Simulation summary

AlAs (aluminium arsenide) (space group F4̄3m, No. 216) (shear plane (001), shear direction [110], remaining stresses zero) was studied in RPBE (remark: not checked against measurements), where its shear strain (engineering) at peak stress equals 31.5 %.